Calculated properties

Crystal, System, Method, Remark, O 1s XPS binding energy shift (initial-state approximation) referenced to the mean of all O sites in the defect-free film [eV], Initial-state oxygen 1s core-electron binding energy minus that of the same atom without the defect [eV]
a-InGaZnO₄ model prepared by cooling at 3 K/ps, "O atom (neighbours Ga at 1.93 Å (which has 5 O), Zn at 2.00 Å (4 O), Ga at 2.00 Å (5 O), In at 2.32 Å (6 O); 2.28 Å from the defect) at an O vacancy holding one H (charge -1; as H on metal; the missing O was bonded to 1 In, 1 Ga and 2 Zn; nearest metals Zn at 1.6 Å, Zn at 1.9 Å, Ga at 2.2 Å, In at 2.6 Å and Ga at 3.0 Å)", r2SCAN, "not checked against measurements; a learned potential made the glass; metals trap two of the electrons, and in HSE06 such forms are almost never as stable as charge +1; without the cell's charged background, about 0.2 eV higher per unit of positive charge; with the core hole its sign may differ", 0.42, 0.30